At the r2SCAN level, tetragonal Zr₃Ru₂ (#123) shows an absorption cross section per unit volume of a small sphere in water from 400 to 700 nm of 11 μm²/μm³ and an absorption cross section per unit volume of a small sphere in water from 700 to 1350 nm of 4.6 μm²/μm³. According to r2SCAN, Mg5Pt2Bi2 (Cmce) has a D(EF) with spin-orbit interaction of 0.30 per eV per atom. According to r2SCAN, tetragonal ScRuAl (#107) has an average QTAIM charge of Sc of 1.48 e, an average QTAIM charge of Ru of -2.38 e and an average QTAIM charge of Al of 0.91 e. According to r2SCAN shifted to the HSE06 gap+SOC, hexagonal ordered LaI₁.₅Cl₁.₅ (#174) has a static index of refraction (electronic only) of 2.13, a high-frequency dielectric constant of 4.54, an index of refraction at 589 nm of 2.21, a Δn(λ → ∞) of 0.016, a Δn at 589 nm of 0.016 and a νd of 19. According to r2SCAN, CeFeSi2 (P-1) has a Ce 5d partial density of states at the Fermi level per eV per Ce atom of 0.36, a Ce 4f partial density of states at the Fermi level per eV per Ce atom of 1.57, a Fe 3d partial density of states at the Fermi level per eV per Fe atom of 0.38 and a Si 3p partial density of states at the Fermi level per eV per Si atom of 0.12. At the r2SCAN shifted to the HSE06 gap level, orthorhombic Cs₂PoOF₄ (#63) shows a static index of refraction (electronic only) of 1.61, a high-frequency dielectric constant of 2.60, an index of refraction at 589 nm of 1.63, a Δn(λ → ∞) of 0.040, a Δn at 589 nm of 0.045 and a νd of 47. At the r2SCAN level, rhombohedral LaNiCuZn (#160) (remark: metallic, and in good metals electrons carry most of the heat) shows an electronic thermal conductivity κe at 300 K estimated using the Wiedemann-Franz law of 21 W/m-K, a B/G ratio of 3.00, a longitudinal wave velocity of 4.04 km/s, a shear wave velocity of 1.94 km/s, a mean sound speed of 2.18 km/s, a TD of 245 K and a glass limit of κ_lat of 0.63 W/m-K. At the r2SCAN level, SrMn3As3 (P63/m) shows a shortest Mn–As bond length of 2.48 Å and a shortest Sr–As bond length of 3.31 Å. At the r2SCAN level, tetragonal FePd₉Al₂ (#123) shows a Vzz at the Fe nucleus of 0.07 ×10²¹ V/m², a quadrupole asymmetry parameter for iron of 0.00, a Vzz at the Al nucleus of -0.07 ×10²¹ V/m², a quadrupole asymmetry parameter for aluminum of 0.00, a magnitude of CQ(Al) of 0.238 MHz and a maximum aluminum nuclear quadrupole resonance (NQR) frequency of 0.071 MHz. According to r2SCAN+rVV10, OsTc2O8 (P-3m1) has a formation enthalpy of -1.31 eV atom⁻¹. At the r2SCAN level, rhombohedral Sr₄Ag₂Ga (#166) shows a Bader volume averaged over Sr sites of 24.3 Å3, a Bader volume averaged over Ag sites of 49.4 Å3 and a Bader volume averaged over Ga sites of 39.3 Å3. According to r2SCAN+rVV10, monoclinic Ag₄BiF₇ (#12) has a formation enthalpy of -1.52 eV atom⁻¹.